Crystal & System & Functional & Remark & Result \\
\hline
Ir(111), with a quarter layer of O in fcc hollows (2×2) & Pt atom (bonded to 8 C) of intact adsorbed Pt(MeCp)Me3, coverage 0.98 per nm² & r2SCAN ΔSCF on r2SCAN+rVV10 geometries & not checked against measurements; less sure for a transition metal in a compound & core-level Pt 4f7/2 binding-energy shift (relative to Pt bonded to 8 C in gaseous Pt(MeCp)Me3, after adding the adsorbate-free surface's work function) 0.13 eV; initial-state part of the Pt 4f7/2 shift (relative to Pt bonded to 8 C in gaseous Pt(MeCp)Me3, after adding the adsorbate-free surface's work function) 2.10 eV; final-state (screening) part of the Pt 4f7/2 shift (relative to Pt bonded to 8 C in gaseous Pt(MeCp)Me3, after adding the adsorbate-free surface's work function) -1.97 eV \\
bare C54-TiSi2(001) & Pt atom (bonded to 4 C, and to 2 Si of the surface) of intact adsorbed Pt(MeCp)Me3, coverage 0.64 per nm² & PBEsol ΔSCF on r2SCAN+rVV10 geometries & not checked against measurements; the thin slab distorts; the surface is metastable, as it has a lower form; partly dissociated, with a bond stretched by over 18%; at best metastable, as a reacted form is lower; less sure for a transition metal in a compound & core-level Pt 4f7/2 binding-energy shift (relative to Pt bonded to 8 C in gaseous Pt(MeCp)Me3, after adding the adsorbate-free surface's work function) -2.00 eV \\
pristine Co(0001) & Pt atom (in C7H10Pt; bonded to 3 C, and to 3 Co of the surface) of reacted Pt(MeCp)Me3 (split into C7H10Pt (on Co) and 2 × CH3 (on Co)), adsorbate coverage of 1.19 per nm² & RPBE ΔSCF on r2SCAN+rVV10 geometries & not checked against measurements; other products may be lower; less sure for a transition metal in a compound & core-level Pt 4f7/2 binding-energy shift (relative to Pt bonded to 8 C in gaseous Pt(MeCp)Me3, after adding the adsorbate-free surface's work function) -2.61 eV \\